Simulation summary

B2GP-PLYP-D3(BJ)//ωB97X-D3(BJ) run on gaseous OsO4, name: osmium tetroxide (remark: not checked against measurements) finished: electron affinity at the fixed neutral geometry = 1.27 eV, EA_ad = 1.90 eV, vertical detachment energy (VDE) of the anion = 1.88 eV
ωB97X-D3(BJ) run on gaseous MnO3⁺, triplet, rearranged, cation of: manganese trioxide finished: energy of zero-point vibrations = 0.200 eV
scalar-relativistic ωB97M-V run on system of two uncharged Kr atoms in free space, lowest electronic state found, relative to the separated-atom limit (remark: the same calculation in r2SCAN missed its lab check on noble gases' repulsion below 80 eV) finished: energy relative to the separated atoms at R = 0.3 Å = 8300.2 eV, energy relative to the separated atoms at R = 0.35 Å = 5622.1 eV, energy relative to the separated atoms at R = 0.4 Å = 3900.5 eV, energy relative to the separated atoms at R = 0.45 Å = 2797.5 eV, energy relative to the separated atoms at R = 0.5 Å = 2082.5 eV, energy relative to the separated atoms at R = 0.6 Å = 1149.0 eV
B3LYP-D4/C-PCM with 12 explicit outer waters run on aqueous [Zn(CH4N2S)(H2O)5]²⁺, octahedral, singlet, ligand bound by 1 S; ligand, in any protonation state: thiourea finished: average Zn–S bond distance to the ligand = 2.501 Å, mean Zn–O(aqua) distance = 2.163 Å, number of solute–outer water hydrogen bonds with the solute as donor = 9, number of H-bonds accepted from outer-shell waters = 3
DFT-PBEsol run on elemental silicon-I, Bi–vacancy defect pair (Bi_Si–V_Si), in the lowest-energy configuration along its migration path (remark: the same calculation in r2SCAN missed its lab check) finished: lowest eigenvalue of the elastic dipole tensor in charge state -1, with the Fermi level at the VBM (positive for lattice expansion) = -3.5 eV, elastic dipole P_mid (intermediate eigenvalue, positive for outward expansion of the crystal), charge -1, E_F = VBM = -2.9 eV, largest principal value of the elastic dipole tensor in charge state -1 with the Fermi level at the VBM (positive for lattice expansion) = -2.9 eV
DFT-HSE06 run on threefold-coordinated Si atom with one dangling bond and three Si neighbours, near the interface between HfO2 and Si(001), 0.7 Å inside the Si from interface 2, where its bottom (001) surface meets HfO2 (remark: one site in one model; one charge is only metastable; this method failed its lab check) finished: +1/0 CTL with respect to the VBM of Si = -0.11 eV
DFT-HSE06 run on hexagonal LaPdTl (P-62m), structure optimized with r2SCAN finished: Sharvin conductance per unit area through the (0001) plane = 0.494 ×10¹⁵ S/m², Sharvin conductance per unit area through the (10-10) plane = 0.292 ×10¹⁵ S/m², Sharvin conductance per unit area through the (11-20) plane = 0.287 ×10¹⁵ S/m², Sharvin conductance per unit area through the (10-11) plane = 0.483 ×10¹⁵ S/m²
transition-state theory on rev-vdW-DF2//r2SCAN+rVV10 run on OH-terminated amorphous Ta2O5 (4.7 OH nm⁻²), reaction [C4H9O3P]H* + Ru(EtCp)2 → [C4H9O3P]Ru(EtCp)* + EtCpH (Ru(EtCp)2 = bis(ethylcyclopentadienyl)ruthenium) at a full inhibitor layer of butylphosphonic acid (bound by BuPO3H2 + OH* → PC4H10O3* + H2O; 4.7 per nm²), less one molecule per cell,, A = 1.27 nm², P = 10 Pa (remark: not checked against measurements; from a constrained structure, not a true saddle; one patch of a glass that a learned potential made; the reference layer relaxed to a lower form; the separated products may be too high; the slab has a lower form; with estimated vibrations) finished: log10(r_net / s⁻¹) per site at 150 °C, competing reactions neglected = -17.7, log10(r_net / s⁻¹) per site at 250 °C, competing reactions neglected = -13.4, log10(r_net / s⁻¹) per site at 350 °C, competing reactions neglected = -10.6
RPBE + transition-state theory with a kT/h prefactor run on Si_2O≡Si dangling bond near the interface in Si(001)/SiO2/HfO2, 0.5 Å into the Si from interface 4, the lower (001) face of Si against SiO2, total charge 0, reaction: Si-H → bare Si + H on a nearby anion (remark: one path at one site in one model; no saddle lies above both ends; the same calculation in HSE06 missed its lab check) finished: log10(k_f/s⁻¹) with zero-point energy correction at 125 °C = -16.4, log10(k_f/s⁻¹) with zero-point energy correction at 400 °C = -4.2
transition-state theory with Eckart tunneling on ωB97M-V//ωB97X-D3(BJ) run on gas-phase reaction MoCl5 + Si(CH3)(OSiH3)3 → Mo(CH3)Cl4 + SiCl(OSiH3)3, second reactant: a molecular model of a methyl; surface modeled: a low-k organosilicate (remark: not checked against measurements) finished: log10 P_rxn (per collision, T = 100 °C, high-pressure limit) = -26.9, log10 P_rxn (per collision, T = 200 °C, high-pressure limit) = -22.8, log10 P_rxn (per collision, T = 300 °C, high-pressure limit) = -20.2, log10 P_rxn (per collision, T = 400 °C, high-pressure limit) = -18.2
r2SCAN+rVV10 run on single-silanol-terminated (101) surface of α-cristobalite SiO2 with a hydroxyl density of 4.9 nm⁻², etch step (*O)3SiH + HF(g) → (*O)2SiHF + *OH (HF breaking the Si-O back bond), lateral cell size: 1.63 nm² (remark: charges from the smooth valence density) finished: overall Bader (AIM) charge on the atoms of gas-phase origin at the TS geometry = -0.11 e, Σq_Bader (gas-derived atoms, products adsorbed) = -0.16 e
B2GP-PLYP-D3(BJ)//ωB97X-D3(BJ) run on gas-phase dissociative ionization e⁻ + HfCl3(StBu) → HfCl3⁺ + StBu + 2 e⁻ (remark: not checked against measurements) finished: minimum energy thermochemically required for the reaction at 0 K = 11.84 eV
transition-state theory with Eckart tunneling on ωB97M-V//ωB97X-D3(BJ) run on the gas-phase reaction NH3 + SiF(OSiH3)3 → HF + Si(NH2)(OSiH3)3, second reactant: a molecular model of a fluoride; surface modeled: silica (remark: not checked against measurements) finished: log₁₀ of the second-order rate constant (cm³ molecule⁻¹ s⁻¹) in the infinite-pressure limit at 100 °C = -27.2, log₁₀ of the second-order rate constant (cm³ molecule⁻¹ s⁻¹) in the infinite-pressure limit at 200 °C = -24.4, log₁₀ of the second-order rate constant (cm³ molecule⁻¹ s⁻¹) in the infinite-pressure limit at 300 °C = -22.5, log₁₀ of the second-order rate constant (cm³ molecule⁻¹ s⁻¹) in the infinite-pressure limit at 400 °C = -21.2
DFT-r2SCAN run on β-Ga2O3 (C2/m), vacancy of O, charge +2, on the Ga site with 4 O at 1.84 to 1.87 Å and the O site with 4 Ga at 1.87 to 2.08 Å (remark: such values missed their lab check) finished: initial-state chemical shift of the O 1s binding energy with respect to the defect-free host, averaged over 2 atoms located 1.9 Å from the center of the defect = 0.64 eV, initial-state O 1s core-level binding energy shift relative to the pristine crystal for an atom 2.1 Å from the defect center = 0.70 eV, average initial-state O 1s core-level shift (CLS, binding-energy scale) from pristine bulk for 2 atoms in the shell 3.2 Å from the defect center, lower in value of the shell's 2 environments = 0.81 eV, initial-state O 1s core-level binding energy shift relative to the pristine crystal for an atom 3.2 Å from the defect center (higher value of 2 inequivalent site types at that distance) = 1.31 eV, initial-state chemical shift of the O 1s binding energy with respect to the defect-free host, averaged over 2 atoms located 3.8 Å from the center of the defect = 0.70 eV, initial-state chemical shift of the O 1s binding energy with respect to the defect-free host, averaged over 3 atoms located 3.9 Å from the center of the defect = 1.04 eV
DFT-PBEsol run on hexagonal copper monoselenide, structure optimized with r2SCAN finished: (ρ₀λ)_a, constant mean free path = 17.7 ×10⁻¹⁶ Ω m², resistivity–mean free path product for transport along c, constant-λ approximation = 105 ×10⁻¹⁶ Ω m², ρ·λ (constant-MFP model, with ρ taken as 3/Tr σ) = 24.5 ×10⁻¹⁶ Ω m²
rev-vdW-DF2//r2SCAN+rVV10 run on adsorbate-free Cu(110), etch step HBr(g) → Br (on 2 Cu) + H (on 3 Cu) (HBr breaking its H-Br bond), in-plane supercell area: 1.08 nm2 (remark: not checked against measurements) finished: energy of the product relative to the separated reactants = -1.71 eV
r2SCAN+rVV10//rev-vdW-DF2 run on SiFCH3(ads) on NbSi2(10-12) with Si termination (remark: the same calculation in rev-vdW-DF2 missed its lab check) finished: E_f (vs. CH4(g), SiH4(g), HF(g), H2(g)) = -1.53 eV
ωB97M-V/SMD//B3LYP-D4 with no outer waters run on [Fe(C3H2O4)(OH)(H2O)3] in aqueous solution, octahedral, sextet, ligand bound by 2 carboxyl O; ligand, in any protonation state: malonate finished: intrinsic atomic orbital partial charge on iron = 1.89 e, intrinsic atomic orbital charge on the malonate ligand = -1.57 e, net charge of the coordinated OH group in the intrinsic atomic orbital basis = -0.62 e, average IAO charge per water ligand = 0.10 e, maximum hydrogen IAO charge = 0.440 e, electron spin population at the iron centre = 4.29
DFT-PBEsol run on θ-aluminium oxide, Ge–vacancy defect pair (Ge_Al–V_Al), in the lowest-energy configuration along its migration path (remark: not checked against measurements) finished: ΔV_rel (q = -2, E_F = E_V) = 2.2 Å³, trace of the relaxation volume tensor for q = -2, E_F at the CBM = -12.2 Å³
DFT-r2SCAN run on polar orthorhombic (Pca21) ZrO2 with Bi on 6.25% of the cation sites and compensating vacancies on 1.56% of the O sites, stress-free, one quasi-random Zr30Bi2O63 cell, uniform polarization reversal through the tetragonal structure (remark: the same calculation in r2SCAN+rVV10 missed its lab check; real films switch at far lower fields) finished: ideal coercive field from the steepest point of the switching energy profile, forward = 9.5 MV/cm, theoretical intrinsic coercivity from the steepest slope of the polarization-reversal path, backward = 4.3 MV/cm
DFT-r2SCAN run on interstitial O at the asymmetric 52.2° grain boundary (3 -4 0)/(2 -11 10) (Σ75) in bcc W, site ranked 1 of 117 from the most stable by a learned potential, 0.66 solute atoms per nm² finished: nearest-neighbour O–W spacing (minimum) = 2.06 Å, QTAIM (Bader) atomic charge of the O solute = -1.29 e, Voronoi volume of the O solute = 12.4 Å³
r2SCAN + a Boltzmann size-effect model run on hexagonal SrAg5 (P6/mmm), single-crystalline, (0001) top surface, in-plane current with I ⟂ [11-20], specularity parameter p = 0 at all surfaces (remark: not checked against measurements; its bulk resistivity comes from a calculation that missed its lab check) finished: resistivity of a 5 nm wide square wire at 295 K = 41.2 uOhm cm, resistivity of a 10 nm wide square wire at 295 K = 25.8 uOhm cm, resistivity of a 20 nm wide square wire at 295 K = 17.7 uOhm cm
rev-vdW-DF2 run on Ni(iPr-dad)2 adsorbed on Ni/Si-terminated NiSi(111) precovered with 13.0 Si per nm², 1.54 nm² cell, iPr-dad: 1,4-diisopropyl-1,4-diazabutadiene (remark: the search may have missed a lower arrangement of the layer) finished: net Bader charge of the adsorbate = 0.06 e, ΔΦ (after minus before adsorption) = -0.84 eV, highest-frequency harmonic mode of the adsorbate = 3079 cm⁻¹
r2SCAN with HSE06 band edges + a polaron self-interaction correction run on ferroelectric LN (R3c), Zn interstitial defect, best-case growth conditions for incorporation, μ_Zn = 0 eV with the elemental standard state as zero (remark: a lower state may be missing; not checked against measurements) finished: formation energy at the VBM for charge state +1 = -2.11 eV
HISS run on oxygen-vacancy–chlorine complex near the interface of an amorphous SiO2 film on amorphous InGaZnO4, depth in a-SiO2 = 0.3 Å, relative to interface 1 (remark: one site in one model; not checked against measurements) finished: binding energy with respect to atomic Cl (positive = exothermic binding), q = +1 → +1 = 3.53 eV, energy released on binding a free Cl atom, with the Fermi level at the conduction-band minimum of amorphous InGaZnO4 = 3.00 eV
r2SCAN + transition-state theory run on amorphous InGaZnO4 with an O vacancy, quenched at a rate of 270 K/ps, number of atoms: 168, sample index: 6 (remark: a learned potential made the glass; not checked against measurements) finished: log10 of the defect diffusion coefficient in cm²/s at 100 °C, with the Fermi level at the CBM and trapping at charge 0 = -18.9, log10 of the defect diffusion coefficient in cm²/s at 200 °C, with the Fermi level at the CBM and trapping at charge 0 = -14.9, log10 of the defect diffusion coefficient in cm²/s at 300 °C, with the Fermi level at the CBM and trapping at charge 0 = -12.4, log10 of the defect diffusion coefficient in cm²/s at 400 °C, with the Fermi level at the CBM and trapping at charge 0 = -10.7
RPBE//rev-vdW-DF2 run on bond-breaking step CO2* → CO* + O* on oxygen-precovered iridium (111), 9.7 O nm⁻², periodic surface cell of 1.03 square nanometres (remark: not checked against measurements; the layer rearranges into a higher form than its reference, and a lower one may exist; the search may have missed a lower arrangement of the layer) finished: surface reaction energy ΔE, each adsorbate in its own cell = 1.66 eV
optB88-vdW//rev-vdW-DF2 run on conversion of the ring substituent C(CH)(CH3) to C(C)(CH3) in adsorbed cyclo[C(C(CH)(CH3))CHCHC(CH2)CHCH], with release of H* onto Ru(0001) (remark: not checked against measurements) finished: surface reaction energy ΔE, each adsorbate in its own cell = -0.35 eV
DFT-r2SCAN run on amorphous In-Ga oxide (In:Ga = 1:1), O atom (bonded to 2 In and 1 Ga at 1.90 to 2.10 Å), defect-free, quenched sample 1 (remark: such values missed their lab check; a learned potential made the glass) finished: ¹⁷O C_Q = 5.28 MHz, electric-field-gradient (EFG) asymmetry η = 0.59
PBEsol on HSE06 geometries run on 4H-carborundum, Cr at the Si position, 4H polytype, charge -1, spin 3/2, on the quasi-cubic site of Si, about Cs symmetry, nucleus: Si with 4 C at 1.85 to 1.89 Å, 3.08 Å from the atom with the most spin, mean of 4 alike (remark: the isotropic part lacks core polarization) finished: isotropic part of the ²⁹Si hyperfine tensor = -18.7 MHz, silicon-29 dipolar hyperfine coupling constant (A∥ − A_iso)/2 = -0.70 MHz
HSE06-D3(BJ)//r2SCAN+rVV10 run on clean mixed-dimer InP(001)-(2×4) surface, neutral Be atom on In's site, 2.77 nm² simulation cell (remark: r2SCAN+rVV10 missed its lab check; includes a rearrangement of the surface) finished: segregation energy from the sixth atomic layer to the second atomic layer (a fourfold site next to one cation) (negative if favourable) = 0.28 eV
r2SCAN+rVV10 run on glassy SiO_x at x = 1.5 (Si44O66 structural model), reaction Si-Si + HF → Si-F + H-Si of one molecule with one Si-Si bond, at one 2.37 Å bond picked for a low product, with the attacked Si bonded to 3 O and 1 Si, and the leaving Si to 2 O and 2 Si at angles of 99°, 109° and 117° to the bond (remark: the glass is a bond-switching model) finished: ΔZPE of the pre-reaction complex (vs. free molecule + bare glass) = 0.08 eV, zero-point energy correction to the reaction energy (relative to the free gas and the empty glass) = 0.06 eV